Simulation summary

- Ca₂HfZrN₄ (P2/m, #10), positive charge carriers (holes): r2SCAN with spin–orbit coupling (remark: The undoped crystal's own electrons and holes change the coefficient by 10 μV/K or more up to 10¹⁸ per cm³ at 900 K, and the second set's often at heavier doping and lower temperature too. Those values hang on the gap, and on giving electrons and holes the same relaxation time. r2SCAN usually makes a gap too narrow. HSE06 gives these bands a gap of 1.37 eV) Seebeck coefficient at 600 K and a carrier concentration of 1e+18 cm⁻³ 563 uV/K, Seebeck coefficient at 600 K and a carrier concentration of 1e+19 cm⁻³ 368 uV/K, Seebeck coefficient at 600 K and a carrier concentration of 1e+20 cm⁻³ 188 uV/K, Seebeck coefficient at 600 K and a carrier concentration of 1e+21 cm⁻³ 79 uV/K
- Sr2MgBiP (Cmc21), holes: HSE06 with spin–orbit coupling maximum PF/τ at 300 K 2.9 ×10¹⁰ W/(m K² s), maximum PF/τ at 600 K 10 ×10¹⁰ W/(m K² s), maximum PF/τ at 900 K 19 ×10¹⁰ W/(m K² s)